First-principles data

Within r²SCAN+rVV10, the reaction HfCp(NMe2)3 → C11H22HfN3* + H* (by C-H scission; HfCp(NMe2)3 = (cyclopentadienyl)tris(dimethylamido)hafnium) at a full inhibitor layer of 2,2,6,6-tetramethyl-3,5-heptanedione (enol) (bound by Hthd → C11H19O2* + ½ H2; 1.3 per nm²) on clean Cu(111) (1.48 nm² periodic slab model) (remark: the inhibitors move aside, over an unknown barrier) is found to have a Bader charge of the reacting Cu atom at the transition state of 0.05 e, a Bader charge of the reacting C atom at the transition state of 0.57 e and a Bader charge of the reacting H atom at the transition state of -0.26 e.